Simulation summary

Q: What does HSE12s give for AgCuAl2 in P63mc, no. 186 (keeping the IrCuAl2 lattice)?
A: The density of states within about 0.2 eV of the Fermi level is 0.206 states/eV per atom.